compound, symmetry, system, theory, mean density of states in a window of roughly ±0.4 eV centred on EF [states/eV per atom]
Ta4Nb3V, P4/mmm, "neutral Nb-on-V antisite, 32-atom cell", v2-sregTM, 1.410
tetragonal Ga4Au3PdY2, P-4m2, "neutral V_Au defect (4-fold site), 30-atom host supercell", HSE, 0.357